Relaxed structures from a DFT study of La on Zr's site next to Sc on Hf's site in HfZrO4 (Pc); polar orthorhombic phase, Hf and Zr in alternate (001) planes

They can include metastable forms, forms that only their symmetry keeps from distorting, and reference structures, such as a clean host or a free molecule. Many lattices were held, and may come from another functional. Learned potentials proposed many of the starting structures, and made any amorphous part.

A supercell with the defect (23 Hf, 1 La, 96 O, 1 Sc and 23 Zr atoms, charge -1, net moment 1 μB), relaxed in HSE06:
144
Lattice="-5.2731 -10.1022 5.0861 -5.25 5.0511 -10.1482 5.2808 -5.0511 -10.1641" pbc="T T T"
La -0.012 -1.329 -17.751
O -1.379 -4.858 -16.499
O -1.407 0.202 -16.428
O -0.759 -2.248 -15.692
Hf -2.432 -6.219 -15.233
Hf 0.223 -3.908 -15.181
Hf -2.442 -1.181 -15.185
O -3.807 -5.229 -13.965
O -1.177 -4.868 -13.955
O -3.827 -0.17 -13.962
O -1.177 0.191 -13.935
O -4.552 -7.912 -13.413
O -1.904 -7.212 -13.437
O -4.547 -2.874 -13.427
O 0.727 -2.894 -13.385
O -1.961 -2.131 -13.303
Zr -2.745 -8.88 -12.673
Zr -5.407 -6.232 -12.67
Zr -0.131 -6.239 -12.675
Zr -2.78 -3.864 -12.67
Zr 2.515 -3.866 -12.671
Zr -0.135 -1.183 -12.69
Zr -2.782 1.194 -12.663
O -1.354 -9.906 -11.415
O -4.042 -5.202 -11.406
O 1.24 -5.232 -11.408
O -1.39 -4.858 -11.408
O 3.877 -4.867 -11.441
O -3.987 -0.237 -11.423
O -1.372 0.204 -11.39
O -3.907 -10.168 -11.319
O -3.354 -7.826 -10.881
O -5.969 -7.233 -10.852
O -0.719 -7.241 -10.879
O 1.935 -2.86 -10.857
O -5.977 -2.206 -10.883
O -3.346 2.235 -10.929
O -3.328 -2.872 -10.834
O -0.693 -2.182 -10.842
Sc -5.139 1.129 -10.285
Hf -2.434 -11.246 -10.151
Hf 0.189 -8.926 -10.165
Hf 2.823 -6.23 -10.168
Hf -2.417 -1.183 -10.18
Hf -5.074 -8.908 -10.123
Hf -2.443 -6.2 -10.139
Hf -5.081 -3.86 -10.13
Hf 0.201 -3.882 -10.145
O 3.989 -4.79 -8.954
O -1.209 -9.925 -8.896
O 1.41 -5.26 -8.889
O -3.825 -5.219 -8.879
O -6.447 -4.871 -8.881
O -1.192 -4.855 -8.885
O -6.504 0.121 -8.92
O -1.166 0.176 -8.871
O -3.827 -10.294 -8.848
O -3.801 -0.226 -8.819
O -1.921 -12.291 -8.365
O 3.235 -7.315 -8.435
O 0.723 -2.885 -8.352
O -4.5 1.698 -8.382
O 0.655 -7.962 -8.346
O -4.547 -7.92 -8.332
O -7.178 -7.225 -8.338
O -1.936 -7.218 -8.345
O -4.556 -2.852 -8.33
O -7.184 -2.199 -8.348
O -1.925 -2.16 -8.342
Zr -0.158 -11.291 -7.612
Zr 2.455 -8.954 -7.645
Zr -2.776 -8.918 -7.596
Zr -5.409 -6.231 -7.609
Zr -0.146 -6.242 -7.615
Zr -8.049 -3.861 -7.601
Zr -2.778 -3.855 -7.605
Zr 2.513 -3.901 -7.622
Zr -0.119 -1.215 -7.606
Zr -5.432 -1.149 -7.605
Zr -2.66 1.141 -7.555
O -4.03 -10.291 -6.314
O 1.22 -10.293 -6.341
O -1.404 -9.923 -6.334
O -9.306 -5.213 -6.333
O -4.036 -5.234 -6.335
O 1.228 -5.237 -6.342
O -6.664 -4.856 -6.335
O -1.405 -4.878 -6.347
O -3.992 -0.208 -6.289
O -1.368 0.149 -6.293
O -3.416 2.267 -5.872
O -0.723 -12.296 -5.8
O -3.345 -7.912 -5.789
O 1.901 -7.904 -5.81
O -0.721 -7.251 -5.797
O -5.962 -7.237 -5.782
O -3.335 -2.879 -5.776
O -8.619 -2.826 -5.806
O 1.913 -2.847 -5.804
O -5.979 -2.186 -5.789
O -0.721 -2.22 -5.811
Hf 0.181 -13.97 -5.065
Hf -2.442 -11.28 -5.052
Hf -5.07 -8.928 -5.068
Hf 0.192 -8.922 -5.077
Hf -7.703 -6.226 -5.102
Hf -2.442 -6.224 -5.078
Hf -5.081 -3.871 -5.074
Hf 0.197 -3.883 -5.084
Hf -2.439 -1.203 -5.048
O -8.988 -5.123 -3.868
O -3.821 -10.276 -3.801
O -1.188 -9.921 -3.811
O -3.821 -5.235 -3.815
O -6.418 -4.879 -3.803
O -1.192 -4.881 -3.838
O -3.808 -0.185 -3.78
O -1.184 0.162 -3.805
O -4.58 -7.925 -3.262
O -7.266 -7.215 -3.265
O -1.934 -7.238 -3.28
O -4.567 -2.864 -3.281
O 0.7 -2.875 -3.287
O -1.926 -2.195 -3.264
O -1.94 -12.255 -3.237
Zr -2.784 -8.915 -2.52
Zr -5.419 -6.233 -2.533
Zr -0.151 -6.232 -2.544
Zr -2.795 -3.879 -2.543
Zr -0.149 -1.198 -2.505
O -4.044 -10.292 -1.25
O -1.421 -9.916 -1.251
O -4.05 -5.25 -1.261
O -1.443 -4.911 -1.317
O -3.387 -2.86 -0.751
O -3.367 -7.915 -0.715
O -6.029 -7.283 -0.743
O -0.735 -2.165 -0.71
Hf -2.456 -11.285 0.009
Hf -5.077 -8.936 0.024
Hf -2.451 -6.224 -0.001
O -3.825 -10.277 1.268
O -3.875 -5.26 1.252
O -4.579 -7.923 1.809
